Compound; System; Functional; Remark; Activation energy from the adsorbed state [eV]; ΔE‡ measured from the infinitely separated reactants [eV]; Reverse barrier from the adsorbed products [eV]; Overall kinetic barrier for reaction and desorption (largest cumulative climb between any state and a later one) [eV]
α-cristobalite SiO₂(101) surface with a single-silanol density of 4.9 nm⁻²; "reaction O-H* + Mn(iPr-amd)2 → O-Mn(iPr-amd)* + HiPr-amd (first ligand exchange; iPr-amd = N,N'-diisopropylacetamidinato), surface supercell of 1.63 nm²"; rev-vdW-DF2//r2SCAN+rVV10; "r2SCAN+rVV10 missed its lab check on barriers; a lower path may exist; a second program differs on some of this step's energies"; 0.21; -0.87; 0.56; 0.76